Relaxed structures from a DFT study of a P vacancy near the interface of pseudomorphic In0.5Ga0.5P on GaAs(001)

They can include metastable forms and reference structures, such as a clean host or a free molecule. Learned potentials proposed many of the starting structures, and made any amorphous part.

A periodic cell (As48Ga76In20P47, charge +2, net moment 1 μB), relaxed in r2SCAN:
191
Lattice="11.3359 0 0 0 11.3359 0 0 0 33.8213" pbc="T T T"
Ga 2.834 2.832 0.628
Ga 8.503 2.832 0.628
Ga 2.834 8.5 0.629
Ga 8.502 8.5 0.628
Ga 0 5.665 0.661
Ga 5.668 5.666 0.662
Ga 0 11.334 0.662
Ga 5.668 11.334 0.662
As 1.404 1.44 2.06
As 7.072 1.44 2.06
As 4.26 4.23 2.06
As 9.928 4.23 2.06
As 1.404 7.107 2.06
As 7.072 7.108 2.06
As 4.26 9.898 2.061
As 9.928 9.898 2.06
Ga 2.831 0.003 3.448
Ga 8.5 0.002 3.448
Ga 2.832 5.671 3.448
Ga 8.5 5.671 3.448
Ga 5.666 2.837 3.491
Ga 11.335 2.836 3.491
Ga 5.666 8.505 3.49
Ga 11.334 8.505 3.491
As 4.241 1.415 4.888
As 9.91 1.414 4.887
As 1.418 4.264 4.887
As 7.086 4.265 4.888
As 4.242 7.083 4.888
As 9.909 7.083 4.888
As 1.417 9.933 4.888
As 7.085 9.932 4.888
Ga 5.663 0.007 6.297
Ga 11.33 0.007 6.299
Ga 2.831 2.843 6.295
Ga 8.498 2.841 6.293
Ga 5.664 5.676 6.298
Ga 11.332 5.675 6.296
Ga 2.83 8.51 6.293
Ga 8.497 8.509 6.294
As 1.408 1.431 7.718
As 7.078 1.428 7.715
As 4.246 4.261 7.72
As 9.913 4.26 7.717
As 1.41 7.096 7.716
As 7.077 7.097 7.72
As 4.245 9.927 7.718
As 9.911 9.927 7.72
Ga 2.826 0.013 9.119
Ga 8.491 0.01 9.123
Ga 5.666 2.847 9.12
Ga 11.328 2.848 9.124
Ga 2.829 5.684 9.123
Ga 8.496 5.679 9.123
Ga 5.661 8.514 9.124
Ga 11.328 8.51 9.12
As 4.245 1.434 10.543
As 9.906 1.433 10.546
As 1.407 4.27 10.548
As 7.077 4.264 10.55
As 1.406 9.93 10.543
As 4.243 7.104 10.553
As 9.911 7.101 10.55
As 7.073 9.931 10.553
Ga 5.65 0.014 11.948
Ga 11.317 0.006 11.939
Ga 2.834 2.859 11.942
Ga 5.665 5.688 11.95
Ga 8.496 2.852 11.954
Ga 11.326 5.685 11.952
Ga 2.828 8.529 11.951
Ga 8.489 8.512 11.955
As 1.416 1.421 13.352
As 7.07 1.428 13.377
As 4.237 4.281 13.379
As 9.909 4.274 13.383
As 1.409 7.114 13.379
As 7.08 7.094 13.385
As 9.9 9.944 13.382
As 4.231 9.95 13.393
Ga 0.009 2.831 14.731
Ga 2.805 0.035 14.794
Ga 8.462 -0.001 14.795
Ga 5.668 2.869 14.762
Ga 2.844 5.721 14.787
Ga 8.496 5.684 14.805
Ga 5.657 8.522 14.766
Ga 11.31 8.52 14.773
As 4.253 1.438 16.227
As 9.889 1.495 16.189
As 1.359 4.285 16.181
As 7.068 4.252 16.212
As 4.257 7.139 16.223
As 9.916 7.121 16.216
As 1.413 9.928 16.242
As 7.05 9.91 16.226
Ga 3.092 3.184 17.406
Ga 11.032 11.134 17.425
Ga 5.684 0.026 17.646
Ga 5.706 5.725 17.602
Ga 11.305 5.695 17.633
Ga 8.462 8.481 17.641
Ga 8.478 2.87 17.663
Ga 2.81 8.487 17.677
P 9.886 4.313 18.949
P 4.18 10.015 18.947
P 7.159 1.337 18.954
P 4.263 4.409 18.986
P 1.47 6.986 18.957
P 7.16 6.994 18.967
P 9.806 9.954 18.991
In 0.085 2.718 20.24
Ga 8.487 0.004 20.421
In 5.702 2.826 20.37
Ga 8.525 5.645 20.41
Ga 2.826 5.676 20.417
In 0.003 8.469 20.375
In 5.677 8.482 20.389
Ga 3.073 11.094 20.686
P 1.559 4.166 21.738
P 4.15 1.449 21.822
P 9.835 1.417 21.755
P 7.227 4.229 21.801
P 4.125 7.087 21.808
P 9.797 7.082 21.803
P 7.216 9.892 21.803
P 1.518 9.854 21.854
In 11.324 0.009 23.249
Ga 8.535 2.828 23.218
In 0.007 5.612 23.184
In 5.679 5.654 23.229
Ga 8.508 8.486 23.246
Ga 2.82 2.829 23.264
Ga 2.849 8.448 23.288
In 5.701 11.31 23.261
P 7.236 1.416 24.632
P 4.141 4.234 24.638
P 9.815 4.23 24.633
P 1.528 7.031 24.635
P 7.209 7.075 24.64
P 4.136 9.901 24.648
P 9.805 9.899 24.642
P 1.54 1.406 24.652
In 0.003 2.824 26.091
In 5.682 2.82 26.076
Ga 2.841 5.643 26.075
Ga 8.511 5.655 26.06
In 0.005 8.474 26.074
In 5.678 8.485 26.09
Ga 2.84 11.321 26.076
Ga 8.513 11.32 26.071
P 4.145 1.391 27.476
P 9.807 1.391 27.482
P 1.539 4.25 27.486
P 7.21 4.253 27.473
P 4.137 7.057 27.478
P 9.806 7.056 27.477
P 1.536 9.911 27.472
P 7.207 9.923 27.48
Ga 2.842 2.821 28.884
Ga 8.506 2.824 28.883
In 0.004 5.658 28.941
In 5.675 5.655 28.936
Ga 2.838 8.489 28.883
Ga 8.508 8.491 28.882
In 0.006 11.319 28.935
In 5.674 11.326 28.941
P 1.552 1.432 30.313
P 7.219 1.438 30.317
P 4.124 4.215 30.316
P 9.789 4.215 30.316
P 1.551 7.105 30.317
P 7.219 7.104 30.314
P 4.121 9.883 30.315
P 9.79 9.882 30.316
Ga 2.837 5.661 31.715
Ga 8.504 5.662 31.715
Ga 2.837 11.328 31.715
Ga 8.505 11.33 31.715
In 0.004 2.825 31.76
In 5.671 2.828 31.765
In 0.003 8.496 31.765
In 5.671 8.495 31.762
P 4.189 1.322 33.157
P 9.858 1.323 33.156
P 1.479 4.337 33.155
P 7.147 4.339 33.157
P 4.19 6.991 33.157
P 9.857 6.99 33.157
P 1.479 10.006 33.157
P 7.147 10.006 33.156

A periodic cell (As48Ga76In20P47, charge +3), relaxed in r2SCAN:
191
Lattice="11.3359 0 0 0 11.3359 0 0 0 33.8213" pbc="T T T"
Ga 2.835 2.831 0.633
Ga 8.503 2.831 0.634
Ga 2.835 8.499 0.634
Ga 8.503 8.5 0.633
Ga 0.001 5.665 0.667
Ga 5.669 5.666 0.668
Ga 0.001 11.333 0.668
Ga 5.669 11.333 0.667
As 1.405 1.439 2.061
As 7.072 1.439 2.061
As 4.261 4.228 2.061
As 9.93 4.228 2.061
As 1.405 7.106 2.061
As 7.073 7.107 2.061
As 4.261 9.897 2.061
As 9.929 9.896 2.061
Ga 2.833 0.002 3.446
Ga 8.501 0.001 3.446
Ga 2.834 5.669 3.446
Ga 8.501 5.669 3.445
Ga 0 2.835 3.489
Ga 5.667 2.835 3.489
Ga -0.001 8.503 3.489
Ga 5.667 8.503 3.489
As 4.243 1.413 4.883
As 9.911 1.412 4.882
As 1.42 4.262 4.882
As 7.088 4.263 4.882
As 4.244 7.08 4.883
As 9.911 7.08 4.883
As 1.419 9.931 4.883
As 7.087 9.93 4.883
Ga 5.665 0.005 6.287
Ga 11.332 0.003 6.288
Ga 2.833 2.841 6.285
Ga 8.5 2.838 6.283
Ga 5.666 5.673 6.288
Ga 11.334 5.672 6.287
Ga 2.832 8.507 6.283
Ga 8.499 8.506 6.284
As 1.411 1.426 7.706
As 7.08 1.425 7.705
As 4.249 4.258 7.709
As 9.915 4.256 7.706
As 1.413 7.093 7.705
As 7.08 7.093 7.708
As 4.248 9.924 7.707
As 9.914 9.923 7.709
Ga 2.829 0.009 9.102
Ga 8.493 0.005 9.105
Ga 5.669 2.843 9.104
Ga 11.332 2.842 9.104
Ga 2.833 5.681 9.105
Ga 8.499 5.675 9.106
Ga 5.664 8.51 9.106
Ga 11.33 8.505 9.104
As 4.249 1.429 10.527
As 9.911 1.428 10.528
As 1.411 4.263 10.528
As 7.081 4.26 10.535
As 4.248 7.099 10.537
As 9.913 7.095 10.535
As 1.41 9.925 10.526
As 7.077 9.925 10.536
Ga 5.653 0.007 11.923
Ga 11.319 -0.001 11.913
Ga 8.503 2.847 11.928
Ga 2.84 2.856 11.916
Ga 5.67 5.684 11.928
Ga 11.329 5.674 11.924
Ga 2.833 8.525 11.927
Ga 8.49 8.505 11.932
As 1.419 1.417 13.327
As 7.078 1.421 13.35
As 4.242 4.275 13.36
As 9.913 4.267 13.365
As 1.415 7.099 13.35
As 7.084 7.088 13.37
As 4.237 9.944 13.374
As 9.903 9.936 13.361
Ga 0.016 2.826 14.7
Ga 5.681 2.862 14.727
Ga 5.66 8.517 14.743
Ga 11.314 8.498 14.73
Ga 2.808 0.034 14.757
Ga 2.85 5.718 14.759
Ga 8.501 5.677 14.78
Ga 8.46 11.327 14.764
As 4.269 1.428 16.198
As 9.897 1.487 16.172
As 7.074 4.246 16.194
As 1.367 4.273 16.168
As 4.263 7.132 16.206
As 9.921 7.114 16.196
As 1.427 9.901 16.201
As 7.054 9.903 16.209
Ga 3.162 3.224 17.332
Ga 10.97 11.028 17.307
Ga 5.689 0.019 17.626
Ga 8.459 2.838 17.638
Ga 5.712 5.723 17.583
Ga 11.335 5.712 17.605
Ga 8.46 8.47 17.619
Ga 2.818 8.478 17.658
P 7.146 1.335 18.947
P 9.828 4.37 18.896
P 1.473 6.996 18.949
P 4.187 10.008 18.934
P 4.273 4.41 18.979
P 7.142 7.01 18.953
P 9.807 9.943 18.977
In 5.704 2.829 20.373
Ga 2.843 5.705 20.39
Ga 8.481 5.688 20.41
In 0.004 8.465 20.374
In 5.678 8.484 20.392
Ga 8.464 11.326 20.388
In 11.077 3.1 20.624
Ga 3.149 11.025 20.738
P 4.148 1.45 21.823
P 9.784 1.362 21.816
P 1.61 4.218 21.789
P 7.227 4.23 21.806
P 4.131 7.087 21.813
P 9.797 7.085 21.806
P 7.219 9.895 21.804
P 1.522 9.847 21.857
In 0.01 5.664 23.247
In 5.681 5.655 23.244
Ga 2.833 2.805 23.31
Ga 8.496 2.829 23.271
Ga 2.858 8.447 23.304
Ga 8.509 8.488 23.256
In 0.018 11.328 23.292
In 5.706 11.309 23.277
P 9.815 4.233 24.644
P 7.21 7.079 24.646
P 1.54 1.408 24.683
P 7.217 1.415 24.665
P 4.144 4.237 24.651
P 1.541 7.055 24.671
P 4.141 9.902 24.657
P 9.803 9.896 24.654
In 5.672 2.826 26.114
In 11.334 2.831 26.122
Ga 2.846 5.642 26.102
Ga 8.508 5.66 26.078
In 0 8.486 26.11
In 5.681 8.485 26.108
Ga 2.848 11.316 26.104
Ga 8.514 11.318 26.095
P 4.142 1.389 27.497
P 9.805 1.39 27.496
P 1.539 4.253 27.502
P 7.211 4.26 27.487
P 4.141 7.058 27.491
P 9.804 7.055 27.492
P 1.538 9.917 27.492
P 7.207 9.923 27.493
Ga 2.84 2.821 28.906
Ga 8.504 2.826 28.901
Ga 2.84 8.489 28.902
Ga 8.507 8.491 28.9
In 0.004 5.66 28.962
In 5.676 5.658 28.958
In 0.006 11.323 28.959
In 5.676 11.324 28.962
P 1.551 1.436 30.327
P 7.219 1.44 30.328
P 4.124 4.215 30.326
P 9.789 4.215 30.327
P 1.551 7.107 30.328
P 7.22 7.107 30.327
P 4.122 9.881 30.326
P 9.79 9.882 30.326
Ga 2.838 5.662 31.727
Ga 8.505 5.662 31.727
Ga 2.837 11.328 31.728
Ga 8.505 11.33 31.727
In 0.003 2.827 31.777
In 5.671 2.828 31.779
In 0.003 8.496 31.778
In 5.671 8.495 31.777
P 4.19 1.321 33.163
P 9.858 1.322 33.163
P 1.48 4.338 33.162
P 7.148 4.339 33.164
P 4.19 6.99 33.163
P 9.858 6.99 33.163
P 1.48 10.006 33.164
P 7.148 10.007 33.162

A periodic cell (As48Ga76In20P47, charge +3), relaxed in r2SCAN:
191
Lattice="11.3359 0 0 0 11.3359 0 0 0 33.8213" pbc="T T T"
Ga 2.834 2.823 0.612
Ga 8.504 2.824 0.613
Ga 0.001 5.657 0.645
Ga 5.67 5.659 0.647
Ga 2.836 8.491 0.614
Ga 8.502 8.492 0.613
Ga 0.002 11.327 0.647
Ga 5.669 11.326 0.646
As 1.401 1.437 2.05
As 7.069 1.437 2.049
As 4.258 4.227 2.048
As 9.927 4.228 2.05
As 1.401 7.104 2.05
As 7.069 7.105 2.05
As 4.259 9.896 2.05
As 9.926 9.895 2.049
Ga 2.833 0.002 3.45
Ga 8.501 0.002 3.449
Ga 2.834 5.67 3.449
Ga 8.502 5.67 3.45
Ga 0.001 2.836 3.491
Ga 5.668 2.837 3.491
Ga 0 8.505 3.493
Ga 5.668 8.504 3.492
As 4.239 1.421 4.885
As 9.908 1.421 4.885
As 1.415 4.27 4.885
As 7.083 4.27 4.886
As 4.24 7.088 4.885
As 9.907 7.089 4.886
As 1.414 9.94 4.888
As 7.083 9.937 4.885
Ga 5.665 0.015 6.316
Ga 11.332 0.018 6.321
Ga 8.5 2.848 6.314
Ga 2.832 2.851 6.315
Ga 5.666 5.684 6.319
Ga 11.334 5.682 6.316
Ga 2.832 8.517 6.313
Ga 8.499 8.517 6.315
As 1.406 1.448 7.731
As 7.075 1.44 7.724
As 4.243 4.275 7.728
As 9.911 4.274 7.725
As 1.408 7.109 7.724
As 7.076 7.111 7.73
As 4.244 9.94 7.726
As 9.909 9.941 7.728
Ga 2.829 0.028 9.156
Ga 8.492 0.026 9.161
Ga 5.664 2.86 9.156
Ga 11.331 2.87 9.166
Ga 2.829 5.698 9.161
Ga 8.501 5.696 9.16
Ga 5.664 8.532 9.163
Ga 11.331 8.527 9.156
As 4.242 1.452 10.564
As 9.909 1.452 10.566
As 1.404 4.299 10.579
As 7.077 4.281 10.564
As 4.239 7.125 10.572
As 9.913 7.122 10.57
As 1.407 9.95 10.562
As 7.072 9.954 10.578
Ga 5.652 0.039 12.004
Ga 11.324 0.029 11.992
Ga 2.825 2.871 11.99
Ga 8.499 2.873 11.997
Ga 5.667 5.707 11.988
Ga 11.334 5.729 12.019
Ga 2.828 8.55 12.003
Ga 8.501 8.54 12.004
As 1.417 1.439 13.393
As 7.089 1.443 13.406
As 4.234 4.302 13.393
As 9.914 4.297 13.405
As 7.082 7.118 13.402
As 1.398 7.178 13.44
As 4.223 9.978 13.425
As 9.909 9.968 13.418
Ga 11.312 2.832 14.792
Ga 5.677 2.889 14.786
Ga 2.84 5.749 14.819
Ga 8.507 5.717 14.843
Ga 5.66 8.546 14.803
Ga 2.779 0.027 14.875
Ga 8.499 0.031 14.868
Ga 11.334 8.622 14.902
As 4.274 1.445 16.231
As 1.36 4.303 16.186
As 7.068 4.28 16.217
As 9.93 7.146 16.245
As 4.249 7.167 16.238
As 7.063 9.926 16.242
As 9.922 1.471 16.251
As 1.352 10.074 16.399
Ga 3.127 3.217 17.379
Ga 5.719 5.76 17.62
Ga 5.699 0.037 17.676
Ga 8.495 2.888 17.652
Ga 11.298 5.691 17.672
Ga 2.784 8.53 17.68
Ga 8.513 8.543 17.681
Ga 11.31 0.268 17.921
P 7.184 1.337 18.959
P 9.918 4.266 18.971
P 4.279 4.421 18.979
P 1.47 6.996 18.959
P 7.201 7.004 18.963
P 4.202 9.998 18.953
P 9.853 10.029 18.98
In 0.138 2.401 19.965
In 5.706 2.812 20.357
Ga 2.787 5.628 20.412
Ga 8.546 5.613 20.4
In 5.678 8.441 20.392
In 11.308 8.483 20.36
Ga 8.496 11.303 20.449
Ga 3.078 11.057 20.685
P 1.491 4.021 21.597
P 9.844 1.424 21.726
P 4.151 1.427 21.802
P 7.226 4.215 21.791
P 4.104 7.047 21.792
P 9.803 7.059 21.792
P 7.204 9.859 21.808
P 1.514 9.829 21.853
In 0.019 5.521 23.09
In 11.307 0.001 23.218
Ga 2.787 2.808 23.201
Ga 8.544 2.803 23.189
In 5.669 5.63 23.21
Ga 8.507 8.454 23.235
In 5.691 11.285 23.248
Ga 2.838 8.414 23.273
P 1.536 1.383 24.627
P 7.235 1.395 24.61
P 4.117 4.203 24.599
P 9.817 4.211 24.608
P 1.508 6.966 24.583
P 7.202 7.047 24.629
P 4.126 9.874 24.634
P 9.804 9.878 24.623
In 5.669 2.796 26.034
Ga 2.831 5.614 26.039
Ga 8.511 5.629 26.034
In 0.005 8.432 26.023
Ga 8.509 11.298 26.046
In 0.002 2.801 26.058
In 5.673 8.464 26.066
Ga 2.83 11.299 26.051
P 7.201 4.226 27.447
P 1.526 9.876 27.442
P 4.139 1.373 27.455
P 9.803 1.373 27.461
P 1.534 4.224 27.468
P 4.127 7.032 27.453
P 9.803 7.037 27.456
P 7.204 9.901 27.464
Ga 2.839 2.801 28.862
Ga 8.5 2.804 28.857
In 0.002 5.639 28.911
In 5.671 5.635 28.901
Ga 2.834 8.467 28.856
Ga 8.507 8.472 28.859
In 0.003 11.294 28.899
In 5.671 11.309 28.912
P 1.547 1.408 30.292
P 7.216 1.419 30.301
P 4.121 4.201 30.298
P 9.784 4.202 30.297
P 1.547 7.085 30.3
P 7.214 7.083 30.294
P 4.117 9.868 30.294
P 9.787 9.869 30.299
In 0.003 2.811 31.731
In 5.671 2.816 31.74
Ga 2.837 5.647 31.696
Ga 8.503 5.648 31.695
In 0.004 8.483 31.74
In 5.671 8.482 31.734
Ga 2.835 11.313 31.695
Ga 8.504 11.316 31.696
P 4.188 1.313 33.141
P 9.858 1.315 33.142
P 1.475 4.324 33.14
P 7.144 4.327 33.144
P 4.19 6.983 33.142
P 9.856 6.982 33.142
P 1.476 9.994 33.145
P 7.143 9.994 33.142

A periodic cell (As48Ga76In20P47, charge +2, net moment 1 μB), relaxed in r2SCAN:
191
Lattice="11.3359 0 0 0 11.3359 0 0 0 33.8213" pbc="T T T"
Ga 0.008 0 0.65
Ga 2.841 2.833 0.617
Ga 8.51 2.833 0.616
Ga 2.841 8.501 0.617
Ga 8.508 8.501 0.617
Ga 0.007 5.666 0.65
Ga 5.675 5.667 0.651
Ga 5.675 11.334 0.651
As 1.406 1.442 2.054
As 7.074 1.442 2.054
As 4.263 4.233 2.054
As 9.931 4.233 2.055
As 1.406 7.11 2.054
As 7.074 7.11 2.055
As 4.263 9.901 2.055
As 9.931 9.901 2.054
Ga 2.83 0.002 3.452
Ga 8.498 0.001 3.45
Ga 5.664 2.835 3.494
Ga 11.333 2.835 3.493
Ga 2.831 5.669 3.451
Ga 8.498 5.669 3.451
Ga 5.665 8.503 3.493
Ga 11.332 8.503 3.493
As 4.234 1.417 4.892
As 9.904 1.416 4.889
As 1.411 4.265 4.889
As 7.079 4.266 4.89
As 4.236 7.084 4.889
As 9.903 7.084 4.89
As 1.411 9.934 4.89
As 7.079 9.933 4.889
Ga 5.654 0.004 6.315
Ga 11.32 0.005 6.317
Ga 2.818 2.84 6.315
Ga 8.488 2.838 6.311
Ga 5.654 5.673 6.316
Ga 11.322 5.672 6.315
Ga 2.82 8.507 6.311
Ga 8.486 8.506 6.313
As 1.39 1.431 7.733
As 7.064 1.428 7.727
As 4.23 4.261 7.731
As 9.898 4.259 7.728
As 1.396 7.096 7.727
As 7.062 7.096 7.732
As 4.231 9.926 7.729
As 9.897 9.928 7.73
Ga 2.809 0.009 9.151
Ga 8.474 0.007 9.156
Ga 5.646 2.841 9.151
Ga 11.304 2.844 9.161
Ga 2.81 5.68 9.156
Ga 8.476 5.673 9.155
Ga 5.641 8.509 9.158
Ga 11.312 8.508 9.15
As 4.224 1.431 10.564
As 9.874 1.434 10.578
As 1.387 4.264 10.569
As 7.052 4.259 10.57
As 4.219 7.101 10.577
As 9.891 7.097 10.565
As 1.385 9.93 10.564
As 7.051 9.931 10.572
Ga 5.627 0.01 11.993
Ga 11.302 0.013 11.98
Ga 2.809 2.85 11.989
Ga 8.447 2.841 12.013
Ga 5.635 5.674 11.993
Ga 11.3 5.678 11.988
Ga 2.799 8.523 11.998
Ga 8.467 8.507 11.987
As 1.396 1.418 13.392
As 7 1.435 13.438
As 4.21 4.269 13.415
As 9.879 4.265 13.404
As 1.39 7.089 13.406
As 7.053 7.088 13.402
As 9.875 9.945 13.394
As 4.202 9.951 13.421
Ga 8.43 -0.001 14.818
Ga 0.004 2.862 14.782
Ga 8.458 5.669 14.838
Ga 5.63 8.515 14.798
Ga 11.285 8.506 14.786
Ga 2.812 0.056 14.862
Ga 5.562 2.843 14.885
Ga 2.809 5.682 14.852
As 9.867 1.492 16.19
As 7.041 4.232 16.244
As 1.372 4.255 16.237
As 4.237 7.121 16.241
As 9.882 7.122 16.217
As 1.407 9.897 16.237
As 7.017 9.916 16.24
As 4.103 1.493 16.379
Ga 10.987 11.077 17.367
Ga 5.636 0.052 17.642
Ga 5.633 5.663 17.64
Ga 11.282 5.683 17.612
Ga 8.483 2.873 17.703
Ga 2.796 8.466 17.706
Ga 8.421 8.464 17.651
Ga 2.592 2.878 17.896
P 7.147 1.335 18.957
P 4.171 4.346 18.975
P 9.934 4.286 18.968
P 1.466 6.959 18.964
P 7.141 6.951 18.961
P 9.793 9.935 18.977
P 4.19 9.996 18.952
In 0.433 2.685 19.951
Ga 8.539 0.048 20.408
In 5.685 2.856 20.351
Ga 8.557 5.629 20.394
Ga 2.863 5.668 20.445
In 0.019 8.469 20.359
In 5.717 8.486 20.39
Ga 3.109 11.095 20.687
P 10 1.495 21.591
P 1.56 4.175 21.739
P 4.175 1.452 21.829
P 7.251 4.224 21.78
P 4.158 7.106 21.811
P 9.81 7.088 21.791
P 1.537 9.859 21.839
P 7.26 9.919 21.785
Ga 8.635 2.827 23.118
In 0.003 0.05 23.185
Ga 2.831 2.848 23.245
In 0.032 5.622 23.16
In 5.712 5.655 23.21
Ga 8.534 8.501 23.227
In 5.739 11.322 23.247
Ga 2.877 8.463 23.276
P 1.56 1.41 24.634
P 7.311 1.436 24.574
P 4.17 4.241 24.625
P 9.841 4.237 24.608
P 1.552 7.041 24.62
P 7.236 7.085 24.625
P 4.166 9.917 24.637
P 9.842 9.925 24.607
In 5.735 2.822 26.024
Ga 8.536 5.658 26.032
In 0.033 8.494 26.04
Ga 8.545 11.333 26.036
In 0.028 2.831 26.062
Ga 2.867 5.652 26.051
In 5.701 8.492 26.068
Ga 2.864 11.335 26.054
P 4.183 1.407 27.446
P 9.831 1.402 27.466
P 1.562 4.256 27.468
P 7.235 4.259 27.456
P 4.159 7.066 27.465
P 9.832 7.07 27.451
P 1.56 9.921 27.458
P 7.235 9.935 27.457
Ga 2.871 2.828 28.855
Ga 8.527 2.83 28.863
In 0.024 5.667 28.911
In 5.695 5.658 28.909
Ga 2.857 8.496 28.864
Ga 8.529 8.498 28.856
In 0.026 11.326 28.912
In 5.696 11.331 28.911
P 1.576 1.439 30.294
P 7.236 1.442 30.303
P 4.142 4.223 30.303
P 9.808 4.226 30.301
P 1.567 7.11 30.304
P 7.238 7.109 30.296
P 4.141 9.892 30.3
P 9.807 9.89 30.302
In 0.021 2.829 31.736
In 5.684 2.829 31.745
Ga 2.85 5.665 31.698
Ga 8.518 5.666 31.697
In 0.015 8.498 31.744
In 5.685 8.497 31.739
Ga 2.851 11.333 31.698
Ga 8.518 11.333 31.698
P 4.2 1.327 33.148
P 9.871 1.329 33.144
P 1.489 4.34 33.145
P 7.157 4.342 33.146
P 4.201 6.996 33.146
P 9.868 6.996 33.148
P 1.489 10.01 33.146
P 7.156 10.009 33.146

A periodic cell (As48Ga76In20P47, charge -4, net moment 1 μB), relaxed in r2SCAN:
191
Lattice="11.3359 0 0 0 11.3359 0 0 0 33.8213" pbc="T T T"
Ga 2.835 2.825 0.607
Ga 8.504 2.825 0.606
Ga 0.001 5.656 0.641
Ga 5.668 5.658 0.642
Ga 2.836 8.492 0.608
Ga 8.502 8.494 0.607
Ga 0 11.325 0.643
Ga 5.669 11.325 0.643
As 1.397 1.438 2.053
As 7.066 1.438 2.051
As 4.254 4.229 2.055
As 9.922 4.228 2.054
As 1.397 7.106 2.052
As 7.065 7.106 2.053
As 4.253 9.896 2.055
As 9.921 9.896 2.055
Ga 2.834 0.014 3.45
Ga 8.5 0.014 3.448
Ga 2.833 5.682 3.448
Ga 8.502 5.682 3.449
Ga 5.667 2.845 3.491
Ga 11.335 2.846 3.491
Ga -0.001 8.513 3.491
Ga 5.667 8.513 3.491
As 4.236 1.431 4.896
As 9.901 1.431 4.892
As 1.411 4.283 4.89
As 7.08 4.28 4.893
As 4.235 7.099 4.894
As 9.904 7.099 4.896
As 1.411 9.948 4.893
As 7.079 9.949 4.892
Ga 5.663 0.031 6.32
Ga 11.327 0.033 6.318
Ga 2.828 2.871 6.314
Ga 8.497 2.866 6.317
Ga 5.662 5.7 6.319
Ga 11.332 5.7 6.321
Ga 2.829 8.535 6.317
Ga 8.496 8.536 6.315
As 1.395 1.468 7.729
As 7.07 1.458 7.738
As 4.236 4.293 7.737
As 9.906 4.29 7.738
As 1.403 7.127 7.738
As 7.068 7.129 7.735
As 4.237 9.959 7.739
As 9.902 9.96 7.737
Ga 8.489 0.048 9.173
Ga 2.812 0.057 9.154
Ga 5.653 2.881 9.165
Ga 11.322 2.886 9.174
Ga 2.823 5.718 9.173
Ga 8.489 5.717 9.163
Ga 5.655 8.549 9.169
Ga 11.323 8.552 9.165
As 4.216 1.478 10.57
As 9.898 1.474 10.587
As 1.396 4.309 10.589
As 7.063 4.305 10.574
As 4.23 7.146 10.588
As 9.898 7.143 10.576
As 1.391 9.985 10.57
As 7.059 9.973 10.587
Ga 5.622 0.062 12.005
Ga 11.315 0.06 12.021
Ga 2.809 2.892 12.025
Ga 8.47 2.892 12.019
Ga 5.647 5.721 12.012
Ga 11.316 5.743 12.019
Ga 2.808 8.582 12.01
Ga 8.485 8.56 12.018
As 1.402 1.463 13.434
As 7.018 1.482 13.407
As 4.215 4.327 13.426
As 9.895 4.316 13.41
As 7.065 7.136 13.419
As 1.382 7.192 13.417
As 4.204 10.002 13.438
As 9.881 9.993 13.428
Ga 8.432 0.074 14.846
Ga 11.31 2.894 14.844
Ga 2.788 5.765 14.846
Ga 5.634 8.566 14.83
Ga 2.796 0.068 14.939
Ga 5.6 2.884 14.872
Ga 8.484 5.722 14.87
Ga 11.319 8.618 14.888
As 9.851 1.487 16.202
As 1.394 4.33 16.209
As 7.052 4.284 16.248
As 4.17 1.54 16.34
As 4.224 7.183 16.256
As 9.906 7.162 16.251
As 7.028 9.958 16.259
As 1.326 10.046 16.367
Ga 5.673 5.744 17.65
Ga 5.611 0.06 17.685
Ga 8.534 2.922 17.707
Ga 11.266 5.656 17.671
Ga 8.459 8.525 17.697
Ga 2.786 8.577 17.721
Ga 11.216 0.219 17.834
Ga 2.691 2.964 17.838
P 4.255 4.408 18.945
P 7.166 1.344 18.959
P 10.015 4.201 19.043
P 1.472 6.989 18.963
P 7.146 7.016 18.974
P 9.813 9.98 18.956
P 4.121 10.089 19.035
In 1.016 1.867 19.608
Ga 8.585 5.59 20.314
Ga 8.559 0.023 20.43
In 5.668 2.832 20.352
Ga 2.824 5.602 20.413
In 0.009 8.514 20.362
In 5.637 8.524 20.365
Ga 2.727 0.09 20.567
P 10.009 1.504 21.573
P 1.514 3.969 21.557
P 7.273 4.196 21.767
P 9.83 7.037 21.77
P 4.137 7.053 21.799
P 7.252 9.865 21.794
P 4.242 1.396 21.878
P 1.577 9.801 21.887
In 0.074 5.476 23.015
Ga 8.636 2.734 23.079
Ga 2.859 2.831 23.145
In 11.312 11.334 23.11
In 5.712 5.611 23.155
Ga 8.544 8.441 23.189
In 5.752 11.281 23.237
Ga 2.839 8.389 23.257
P 1.562 1.372 24.582
P 7.309 1.381 24.612
P 4.165 4.209 24.614
P 9.841 4.192 24.571
P 1.528 6.926 24.595
P 7.229 7.036 24.615
P 4.154 9.86 24.629
P 9.834 9.877 24.607
In 0.03 2.78 25.996
In 5.715 2.773 25.99
Ga 2.856 5.594 26.026
Ga 8.542 5.605 25.984
In 0.028 8.418 25.978
In 5.692 8.449 26.035
Ga 2.843 11.296 25.996
Ga 8.549 11.284 26.024
P 4.157 1.364 27.437
P 7.227 4.213 27.44
P 9.819 7.024 27.442
P 1.544 9.867 27.429
P 9.838 1.365 27.461
P 1.548 4.197 27.464
P 4.146 7.024 27.458
P 7.224 9.885 27.459
Ga 2.855 2.78 28.84
Ga 8.521 2.791 28.836
Ga 2.845 8.461 28.835
Ga 8.52 8.453 28.837
In 0.014 5.622 28.882
In 5.688 5.616 28.88
In 0.024 11.278 28.882
In 5.679 11.295 28.883
P 1.559 1.396 30.295
P 7.22 1.408 30.291
P 4.128 4.188 30.294
P 9.794 4.191 30.296
P 1.551 7.075 30.292
P 7.221 7.071 30.292
P 4.123 9.859 30.293
P 9.795 9.855 30.294
In 0.009 2.798 31.727
In 5.675 2.802 31.734
Ga 2.84 5.638 31.682
Ga 8.507 5.638 31.687
In 0.006 8.47 31.734
In 5.673 8.47 31.728
Ga 2.841 11.303 31.691
Ga 8.507 11.306 31.682
P 4.187 1.304 33.144
P 9.854 1.304 33.139
P 1.474 4.32 33.137
P 7.141 4.322 33.143
P 4.185 6.973 33.14
P 9.853 6.973 33.143
P 1.473 9.988 33.144
P 7.14 9.989 33.138
